Compound, Space group, Case, Theory, Remark, Result
inward migration of atomic carbon at the (100) surface of iridium, -, "1.7 C/nm², most stable surface site → most stable subsurface site within the top 2.15 Å", rev-vdW-DF2 + harmonic transition-state theory, "the real surface reconstructs, unlike this one", lg(k/s⁻¹) at 200 °C -15.1; lg(k/s⁻¹) at 300 °C -10.2; lg(k/s⁻¹) at 400 °C -6.8
bond cleavage in adsorbed MoO2Cl yielding MoO2* + Cl* on the Mo/Si termination of tetragonal MoSi2(110), -, -, harmonic transition-state theory on RPBE//rev-vdW-DF2, "the barrier may be too low, as DFT didn't follow the whole path; the saddle is mainly another motion than the bond's breaking", "log10 of the forward rate constant in s⁻¹ at 200 °C 3.4; log10 of the forward rate constant in s⁻¹ at 300 °C 5.0; log10 of the forward rate constant in s⁻¹ at 400 °C 6.2; log10 of the reverse rate constant in s⁻¹ at 300 °C, per site at unit coverages 4.6"
CuAu-ordered GaAlAs2, P-4m2, "Au on Al's site, an ordered alloy", HSE06, "spin-orbit coupling matters here, and is left out; less sure for a partly filled d or f shell", charge-state transition level (+/0) referenced to the VBM 0.14 eV; charge-state transition level (+/0) under the CBM 1.70 eV; charge-state transition level (0/-) referenced to the VBM 0.55 eV; charge-state transition level (0/-) under the CBM 1.29 eV; charge-state transition level (-/2-) referenced to the VBM 0.98 eV; charge-state transition level (-/2-) under the CBM 0.86 eV
CHNH2/Ru(0001), -, -, optB88-vdW//rev-vdW-DF2, the same calculation in rev-vdW-DF2 missed its lab check, "formation energy relative to CH4(g), NH3(g) and H2(g) 0.50 eV"